Simulation summary

Q: What does HISS give for a Si DB (N_3 back-bonds) with added Br near the SiO2/Si3N4 interface (6.8 Å into the amorphous Si3N4 from interface 1) (remark: one site in one model; shallow levels aren't counted; a lower structure may be missing; the passivant doesn't stay bonded at the defect; the defect moves or rebonds away from this site; a nearby site is lower; a lower state of another sort isn't counted; its rebonding leaves an atom further out short of a bond)?
A: The stable charge state q at EF = EV (amorphous Si3N4) is 2 e and the thermodynamically stable charge state for EF at the a-Si3N4 CBM is 0.00 e.